Within DFT-LDA, ZnSiN2 [P3m1] (remark: doubtful: it includes the strain energy of another functional's geometry) is found to have a formation energy of -0.82 eV per atom.

Within PET-MAD-S 1.6 (machine-learned potential), tetragonal Hf4NbN5 [#139] is found to have a lowest optical phonon at the zone centre (negative if imaginary) of 57.13 cm⁻¹.

Within HSE06 hybrid DFT, rhombohedral ordered In0.4Ga0.6P [#160] is found to have a calculated smallest direct gap of 1.683 eV. In the lab, In0.4Ga0.6P (alloy, F-43m) shows an optical gap of 1.85 eV (continuous film 3-3.5 nm thick on GaP(111), ion-implanted and annealed, light absorption edge extrapolation).

orthorhombic Mg3SnO4 [#65] (same cell size and shape as Mg3ZnO4) was studied in HSE06@PBE, where its calculated band gap equals 0.68 eV.

Within PET-MAD-S 1.6 (machine-learned potential), a sheet of BN (+2.4% uniaxial strain along a shortest lattice vector) (remark: without LO-TO splitting) is found to have a highest zone-center phonon of 1208 cm⁻¹.

rhombohedral NiAg [#166] was studied in revPBE, where its mean Fermi velocity equals 3.090 10⁵ m/s.

Within DFT (PBE), rhombohedral ordered HgS0.5Te0.5 [#160] is found to have a volume of 32.1 Å³ per atom.

orthorhombic TiGeSi [#22] was studied in DFT (PBEsol), where its density of states within about 0.2 eV of the Fermi level equals 0.365 states/eV per atom.